First-principles data

CoCuIn2 in P4/mmm, neutral In-on-Cu antisite, 32-atom cell by r²SCAN → electronic DOS in a window of about ±0.4 eV centered on the Fermi energy 0.304 states/eV per atom, net magnetic moment of the simulation cell (spin only) 0.000 μ_B, largest atomic spin magnetic moment 1.198 μ_B
Ba-Ru-In compound BaRuIn3 in Pm-3m, no. 221, neutral Ru monovacancy (V(Ru)), 40-atom cell, from the pure elements by r²SCAN → formation energy 0.41 eV
Zn-Al compound Zn2Al3 in P-3m1, no. 164 by PBEsol (remark: without LO-TO splitting) → maximum zone-center phonon frequency (no LO-TO splitting) 273 cm⁻¹
Ge2Si5 in C2/m, (001) surface, 17.6 Å film, hydrogen-capped by HSE06 → theoretical E_g (direct) 1.465 eV, surface energy referenced to the bulk and molecular H2 0.129 J m-2
As2 Cl9 Cs3 in P-3m1, no. 164 by PBEsol+D3(BJ) → theoretical maximum gap around the Fermi energy 2.622 eV, theoretical gap between the highest occupied and lowest unoccupied levels 2.622 eV
Ga4Al4P7As in P1, neutral H interstitial, 32-atom cell by r2SCAN+rVV10 (remark: doubtful) → net magnetic moment of the simulation cell (spin only) 0.333 μ_B, largest atomic spin magnetic moment 0.022 μ_B
Zr-Co-Al compound Zr2Co2Al in P4/mbm, no. 127, (100) surface, 6.9 Å film by r2SCAN+rVV10 → electronic DOS in a window of about ±0.2 eV centered on the Fermi energy 0.750 states/eV per atom
Ca4SnP in P4/mmm, neutral Sn vacancy, 24-atom cell by HSE06 → electronic DOS in a window of about ±0.4 eV centered on the Fermi energy 0.430 states/eV per atom
La-Ir-Pd compound LaIrPd in Imma, no. 74 by HSE06 → theoretical band gap E_g 0.00 eV
tungsten dioxydichloride (WO2Cl2), Cl-site S (S(Cl)) in a sheet, 25% S by HISS → theoretical gap between the highest occupied and lowest unoccupied levels 1.805 eV, net magnetic moment of the simulation cell (spin only) 1 μ_B, largest atomic spin magnetic moment 0.658 μ_B
Ta-Mo compound Ta3Mo5 in I4mm, no. 107, (100) surface, 11.2 Å film by LDA (remark: doubtful: it includes the strain energy of another functional's geometry) → surface energy per unit area 3.33 J m-2
Be2Zn3S3Se2 in R3m, neutral S vacancy (next to 3 Be and 1 Zn), 40-atom cell, from the pure elements by LDA (remark: doubtful: it includes the strain energy of another functional's geometry) → formation energy 4.81 eV
Ga3 N1 P1 Sb1(100) surface in Imm2, no. 44, 7.3 Å film by LDA → surface energy per unit area 0.59 J m-2
pyrite-type SiN2, Si-site Cd (Cd(Si)), 25% Cd by PBEsol → lattice constant a 4.616 Å, average distance from the impurity site to the 6 nearest atoms 2.144 Å, relative change in volume per atom 12.26 %
ordered Ca3Ga0.5Al0.5(100) surface in I4/mmm, no. 139, 7.9 Å film by HSE06 → theoretical band gap E_g 0.00 eV
TaGe2 in P3112, neutral Ge vacancy, 27-atom cell by r²SCAN → electronic DOS in a window of about ±0.4 eV centered on the Fermi energy 0.313 states/eV per atom